compound  symmetry  functional  mean force-constant self-term for Ba [N/m]  mean force-constant self-term for Ca [N/m]  mean force-constant self-term for Ir [N/m]  mean force-constant self-term for O [N/m]
Ir$_2$CaBa$_3$O$_9$  C2/c, monoclinic  r2SCAN  63  180  733  169